Calculated properties

the reaction HCHO* → CH2* + O* on Mo(110) precovered with 6.2 I per nm², 1.12 nm² cell
functional: harmonic transition-state theory on r2SCAN+rVV10//rev-vdW-DF2
remark: the same calculation in rev-vdW-DF2 missed its lab check on clean surfaces' barriers
log10 of the forward rate constant in s⁻¹ (200 °C): 10.2
log10 of the forward rate constant in s⁻¹ (300 °C): 10.8
log10 of the forward rate constant in s⁻¹ (400 °C): 11.2
log10 of the backward rate constant in s⁻¹ (300 °C, per site at unit coverages): -6.5

reaction Hf(CH3OH)(MeCp)2(NH2)* → Hf(MeCp)2(NH2)* + CH3OH* on Hf/N-terminated HfN(100)
functional: harmonic transition-state theory on rev-vdW-DF2
remark: this method missed its lab check on barriers
log10 of the forward rate constant in s⁻¹ (200 °C): 7.6
log10 of the forward rate constant in s⁻¹ (300 °C): 8.5
log10 of the forward rate constant in s⁻¹ (400 °C): 9.2
log10 of the backward rate constant in s⁻¹ (300 °C, per site at unit coverages): 5.5

the reaction (Cp)* → CHCHCHCHCH* on Al-terminated NiAl(100)
functional: harmonic transition-state theory on r2SCAN+rVV10//rev-vdW-DF2
remark: the same calculation in rev-vdW-DF2 missed its lab check on barriers
log10 of the forward rate constant in s⁻¹ (200 °C): -3.7
log10 of the forward rate constant in s⁻¹ (300 °C): -0.7
log10 of the forward rate constant in s⁻¹ (400 °C): 1.4
log10 of the backward rate constant in s⁻¹ (300 °C): 0.0

elementary step Ir(acac)(CO)2(ads) → Ir(CO)2(ads) + acac(ads) on NH-precovered Ir(111) (5.6 NH/nm²), 1.61 nm² cell, acac: acetylacetonate
functional: harmonic transition-state theory on RPBE//rev-vdW-DF2
remark: the layer has a lower arrangement that the search missed; the barrier may be far too high, as the path may not begin at the reactant's lowest pose; the layer rearranges into a higher form than its reference, and a lower one may exist; the search may have missed a lower arrangement of the layer; DFT didn't follow the whole path; may be too fast, as any rise to the separated fragments isn't counted
log10 of the forward rate constant in s⁻¹ (200 °C): -9.1
log10 of the forward rate constant in s⁻¹ (300 °C): -5.2
log10 of the forward rate constant in s⁻¹ (400 °C): -2.4
log10 of the reaction probability per collision from the gas (300 °C, if the layer doesn't block it): -24.2

Zr(C2H5)F3* → ZrF3* + C2H5* on D0₂₃ ZrAl3(110) (Al-terminated)
functional: harmonic transition-state theory on rev-vdW-DF2
remark: this method missed its lab check on barriers
log10 of the forward rate constant in s⁻¹ (200 °C): 4.3
log10 of the forward rate constant in s⁻¹ (300 °C): 6.0
log10 of the forward rate constant in s⁻¹ (400 °C): 7.2
log10 of the backward rate constant in s⁻¹ (300 °C, per site at unit coverages): 9.5

the reaction CH3CH2OH* → CH2CH2OH* + H* on Ru(0001) precovered with 5.9 Cl per nm², 1.02 nm² cell
functional: harmonic transition-state theory on rev-vdW-DF2
remark: this method missed its lab check on clean surfaces' barriers; the barrier may be too high, as the path starts above the reactants' lowest state
log10 of the forward rate constant in s⁻¹ (200 °C): 4.4
log10 of the forward rate constant in s⁻¹ (300 °C): 5.6
log10 of the forward rate constant in s⁻¹ (400 °C): 6.5
log10 of the backward rate constant in s⁻¹ (300 °C, per site at unit coverages): 8.2

reaction Al(N(CH3)2)2(iPr-amd)* → Al(N(CH3)2)(iPr-amd)* + N(CH3)2* on Al/Cu-terminated η2-CuAl(001) (axes b < c < a), iPr-amd: N,N'-diisopropylacetamidinate
functional: harmonic transition-state theory on optB88-vdW//rev-vdW-DF2
remark: the same calculation in rev-vdW-DF2 missed its lab check on barriers
log10 of the forward rate constant in s⁻¹ (200 °C): 8.8
log10 of the forward rate constant in s⁻¹ (300 °C): 9.5
log10 of the forward rate constant in s⁻¹ (400 °C): 10.0
log10 of the backward rate constant in s⁻¹ (300 °C, per site at unit coverages): 7.8
log10 of the reaction probability per collision from the gas (300 °C): 0.0

CH2CHCHCH2* → CH2CHCHCH* + H* on Rh(100)
functional: harmonic transition-state theory on RPBE//rev-vdW-DF2
log10 of the forward rate constant in s⁻¹ (200 °C): 7.1
log10 of the forward rate constant in s⁻¹ (300 °C): 8.0
log10 of the forward rate constant in s⁻¹ (400 °C): 8.7
log10 of the backward rate constant in s⁻¹ (300 °C, per site at unit coverages): 8.4
log10 of the reaction probability per collision from the gas (300 °C): 0.0

decomposition of CH3CH(CH3)NCH* into CH3C(CH3)NCH* and H* over Ni/Si-terminated NiSi(010) (lattice constants ordered b < a < c)
functional: harmonic transition-state theory on rev-vdW-DF2
remark: this method missed its lab check on barriers
log10 of the forward rate constant in s⁻¹ (200 °C): 8.3
log10 of the forward rate constant in s⁻¹ (300 °C): 9.0
log10 of the forward rate constant in s⁻¹ (400 °C): 9.5
log10 of the backward rate constant in s⁻¹ (300 °C, per site at unit coverages): 9.4

reaction AlH2(dmap)* → AlH(dmap)* + H* on Ni(111), dmap: 1-dimethylamino-2-propoxide
functional: harmonic transition-state theory on rev-vdW-DF2
remark: this method missed its lab check on barriers; no saddle, as the path falls straight to the products; further bonds break past the saddle
log10 of the forward rate constant in s⁻¹ (200 °C): 7.5
log10 of the forward rate constant in s⁻¹ (300 °C): 8.4
log10 of the forward rate constant in s⁻¹ (400 °C): 9.1
log10 of the reaction probability per collision from the gas (300 °C): 0.0

Ni(CH3)Cl(ads) → NiCl(ads) + CH3(ads) on Ni2Al3(10-11) with Al termination
functional: harmonic transition-state theory on RPBE//rev-vdW-DF2
remark: the saddle has no imaginary mode on a rigid slab
log10 of the forward rate constant in s⁻¹ (200 °C): 10.2
log10 of the forward rate constant in s⁻¹ (300 °C): 10.6
log10 of the forward rate constant in s⁻¹ (400 °C): 10.9
log10 of the backward rate constant in s⁻¹ (300 °C, per site at unit coverages): 6.6

surface reaction Al(CH3)2Cl(ads) → Al(CH3)2(ads) + Cl(ads) on CoAl(110) (Al/Co termination, Al precoverage 14.3 nm⁻²), lateral cell area: 0.91 nm²
functional: harmonic transition-state theory on rev-vdW-DF2
remark: this method missed its lab check on clean surfaces' barriers; it may split as it lands; further bonds break past the saddle
log10 of the forward rate constant in s⁻¹ (200 °C): 10.6
log10 of the forward rate constant in s⁻¹ (300 °C): 11.0
log10 of the forward rate constant in s⁻¹ (400 °C): 11.3

Mo(PF3)3* → Mo(PF3)2* + PF3* on the Si-terminated (10-11) surface of hexagonal MoSi2
functional: harmonic transition-state theory on optB88-vdW//rev-vdW-DF2
remark: the same calculation in rev-vdW-DF2 missed its lab check on barriers
log10 of the forward rate constant in s⁻¹ (200 °C): -2.7
log10 of the forward rate constant in s⁻¹ (300 °C): 0.1
log10 of the forward rate constant in s⁻¹ (400 °C): 2.2
log10 of the backward rate constant in s⁻¹ (300 °C, per site at unit coverages): 3.5

cleavage of SiH2Cl2* into SiHCl2* + H* on a δ-Ni2Si(100) slab (cell axes b < a < c) terminated by Ni and pre-covered by 13.4 Si per nm², lateral cell area: 1.05 nm²
functional: harmonic transition-state theory on r2SCAN+rVV10//rev-vdW-DF2
remark: the same calculation in rev-vdW-DF2 missed its lab check on clean surfaces' barriers; the surface itself rearranges
log10 of the forward rate constant in s⁻¹ (200 °C): 8.4
log10 of the forward rate constant in s⁻¹ (300 °C): 9.0
log10 of the forward rate constant in s⁻¹ (400 °C): 9.5
log10 of the backward rate constant in s⁻¹ (300 °C, per site at unit coverages): -6.5
log10 of the reaction probability per collision from the gas (300 °C): -3.2

elementary step *Al(Me-amd)(CH3) → *Al(Me-amd) + *CH3 over Al/Ru-terminated RuAl(110), Me-amd: N,N'-dimethylacetamidinate
functional: harmonic transition-state theory on optB88-vdW//rev-vdW-DF2
remark: the same calculation in rev-vdW-DF2 missed its lab check on barriers
log10 of the forward rate constant in s⁻¹ (200 °C): 11.2
log10 of the forward rate constant in s⁻¹ (300 °C): 11.5
log10 of the forward rate constant in s⁻¹ (400 °C): 11.7
log10 of the backward rate constant in s⁻¹ (300 °C, per site at unit coverages): 12.1

the reaction Zr(cyclo[C(CH2)CHCHCHCH])(MeCp)* → Zr(MeCp)* + cyclo[C(CH2)CHCHCHCH]* on Si-terminated ZrSi2(021) (axes c < a < b)
functional: harmonic transition-state theory on rev-vdW-DF2
remark: this method missed its lab check on barriers; a lower path, on which other bonds change too, may exist; only an estimate, as no saddle converged
log10 of the forward rate constant in s⁻¹ (200 °C): -2.3
log10 of the forward rate constant in s⁻¹ (300 °C): 0.6
log10 of the forward rate constant in s⁻¹ (400 °C): 2.6
log10 of the backward rate constant in s⁻¹ (300 °C, per site at unit coverages): -4.5

SiH3CH3* → CH3* + SiH3* on silicon-terminated tetragonal WSi2(112) with 8.0 preadsorbed Cl/nm², lateral cell area: 1.24 nm²
functional: harmonic transition-state theory on rev-vdW-DF2
remark: this method missed its lab check on clean surfaces' barriers; the surface itself rearranges; the layer rearranges into a lower form than its reference; the layer has a lower arrangement that the search missed; counts from the reactant's rearranged layer; the top may be too high, as its layer is in a higher form than the reactant's; may include a further rebuilding of the surface; only an estimate, as no saddle converged
log10 of the forward rate constant in s⁻¹ (200 °C): -22.4
log10 of the forward rate constant in s⁻¹ (300 °C): -16.8
log10 of the forward rate constant in s⁻¹ (400 °C): -12.8

CH2* → CH* + H* step on the (101) face of Al/Cu-terminated θ-CuAl2
functional: harmonic transition-state theory on optB88-vdW//rev-vdW-DF2
remark: the same calculation in rev-vdW-DF2 missed its lab check on barriers
log10 of the forward rate constant in s⁻¹ (200 °C): 1.3
log10 of the forward rate constant in s⁻¹ (300 °C): 3.3
log10 of the forward rate constant in s⁻¹ (400 °C): 4.8
log10 of the backward rate constant in s⁻¹ (300 °C, per site at unit coverages): 5.2

surface reaction SiHCl3* → SiHCl2* + Cl* over CoSi(100) (Co/Si termination) at a Me-amd coverage of 3.2 per nm², 1.56 nm² cell, Me-amd: N,N'-dimethylacetamidinate
functional: harmonic transition-state theory on r2SCAN+rVV10//rev-vdW-DF2
remark: the same calculation in rev-vdW-DF2 missed its lab check on clean surfaces' barriers; the layer has a lower arrangement that the search missed; the barrier may be too low, as DFT didn't follow the whole path; the slab's lower magnetic state isn't used
log10 of the forward rate constant in s⁻¹ (200 °C): 5.9
log10 of the forward rate constant in s⁻¹ (300 °C): 7.2
log10 of the forward rate constant in s⁻¹ (400 °C): 8.1
log10 of the reaction probability per collision from the gas (300 °C, if the layer doesn't block it): -3.9

the reaction SiH3N(CH3)2* → N(CH3)2* + SiH3* on Si-terminated IrSi(011) (axes b < a < c) precovered with 19.1 Ir per nm², 1.57 nm² cell
functional: harmonic transition-state theory on optB88-vdW//rev-vdW-DF2
remark: the same calculation in rev-vdW-DF2 missed its lab check on clean surfaces' barriers; it may split as it lands; only an estimate, as no saddle converged; may be too fast, as any rise to the separated fragments isn't counted; a reactant or product has no intact minimum; further bonds break past the saddle
log10 of the forward rate constant in s⁻¹ (200 °C): 9.8
log10 of the forward rate constant in s⁻¹ (300 °C): 10.2
log10 of the forward rate constant in s⁻¹ (400 °C): 10.5

the reaction Ta(CH3)2(NH)* → Ta(CH3)2* + NH* on N-terminated ε-TaN(10-11)
functional: harmonic transition-state theory on optB88-vdW//rev-vdW-DF2
remark: the same calculation in rev-vdW-DF2 missed its lab check on barriers; the saddle has no imaginary mode on a rigid slab
log10 of the forward rate constant in s⁻¹ (200 °C): 1.6
log10 of the forward rate constant in s⁻¹ (300 °C): 3.5
log10 of the forward rate constant in s⁻¹ (400 °C): 4.9
log10 of the backward rate constant in s⁻¹ (300 °C, per site at unit coverages): 8.1

surface reaction C2H6_ads → C2H5_ads + H_ads on C54-type TiSi2(131) terminated by both Si and Ti atoms (axis convention a < b < c)
functional: harmonic transition-state theory on RPBE//rev-vdW-DF2
remark: the barrier may be too low, as DFT didn't follow the whole path
log10 of the forward rate constant in s⁻¹ (200 °C): 1.5
log10 of the forward rate constant in s⁻¹ (300 °C): 3.2
log10 of the forward rate constant in s⁻¹ (400 °C): 4.5
log10 of the backward rate constant in s⁻¹ (300 °C, per site at unit coverages): 8.4
log10 of the reaction probability per collision from the gas (300 °C): -11.6

SiN(CH3)2* dissociation to N(CH3)2* and Si* on CoSi2(110) with mixed Co/Si termination
functional: harmonic transition-state theory on RPBE//rev-vdW-DF2
log10 of the forward rate constant in s⁻¹ (200 °C): -3.3
log10 of the forward rate constant in s⁻¹ (300 °C): -0.7
log10 of the forward rate constant in s⁻¹ (400 °C): 1.1
log10 of the backward rate constant in s⁻¹ (300 °C, per site at unit coverages): 5.2

ligand-loss step in which adsorbed Co(CH3C(O)CHC(CH2)O)(acac)2 sheds its CH3C(O)CHC(CH2)O ligand, which stays adsorbed, leaving Co(acac)2*, on Co(0001), acac: acetylacetonate
functional: harmonic transition-state theory on RPBE//rev-vdW-DF2
remark: close to its periodic image, so may depend on the cell's size; only an estimate, as no saddle converged
log10 of the forward rate constant in s⁻¹ (200 °C): -6.6
log10 of the forward rate constant in s⁻¹ (300 °C): -3.6
log10 of the forward rate constant in s⁻¹ (400 °C): -1.4
log10 of the backward rate constant in s⁻¹ (300 °C, per site at unit coverages): -0.8

reaction HfCp2Cl2* + H* → HfCpCl2* + CpH* on Si-terminated HfSi(210) (axes b < c < a)
functional: harmonic transition-state theory on r2SCAN+rVV10//rev-vdW-DF2
remark: the same calculation in rev-vdW-DF2 missed its lab check on barriers; the path may rise further; a lower path, on which other bonds change too, may exist; only an estimate, as no saddle converged
log10 of the forward rate constant in s⁻¹ (200 °C, per site at unit coverages): -3.4
log10 of the forward rate constant in s⁻¹ (300 °C, per site at unit coverages): -0.6
log10 of the forward rate constant in s⁻¹ (400 °C, per site at unit coverages): 1.4
log10 of the backward rate constant in s⁻¹ (300 °C, per site at unit coverages): -0.9

Al(C2H5)3* → Al(C2H5)2* + C2H5* on N(CH3)2-precovered (3.4 nm⁻²) Al/Sc-terminated Al3Sc(111), lateral cell area: 1.16 nm²
functional: harmonic transition-state theory on rev-vdW-DF2
remark: this method missed its lab check on clean surfaces' barriers; the layer rearranges into a higher form than its reference, and a lower one may exist; may be too fast, as any rise to the separated fragments isn't counted
log10 of the forward rate constant in s⁻¹ (200 °C): 1.5
log10 of the forward rate constant in s⁻¹ (300 °C): 2.9
log10 of the forward rate constant in s⁻¹ (400 °C): 3.9

reaction of adsorbed Mo(NH)F4 with adsorbed H to produce adsorbed Mo(NH)F3 and HF on the Mo/N-terminated (001) surface of β-Mo2N
functional: harmonic transition-state theory on r2SCAN+rVV10//rev-vdW-DF2
remark: the same calculation in rev-vdW-DF2 missed its lab check on barriers; only an estimate, as no saddle converged
log10 of the forward rate constant in s⁻¹ (200 °C, per site at unit coverages): -8.8
log10 of the forward rate constant in s⁻¹ (300 °C, per site at unit coverages): -4.8
log10 of the forward rate constant in s⁻¹ (400 °C, per site at unit coverages): -2.0

reaction SiHCl3* → SiCl3* + H* on Si-terminated NiSi2(111) precovered with 1.7 PF3 per nm², lateral cell area: 1.15 nm²
functional: harmonic transition-state theory on rev-vdW-DF2
remark: this method missed its lab check on clean surfaces' barriers; may be too fast, as any rise to the separated fragments isn't counted
log10 of the forward rate constant in s⁻¹ (200 °C): 8.5
log10 of the forward rate constant in s⁻¹ (300 °C): 9.2
log10 of the forward rate constant in s⁻¹ (400 °C): 9.6
log10 of the reaction probability per collision from the gas (300 °C, if the layer doesn't block it): -3.3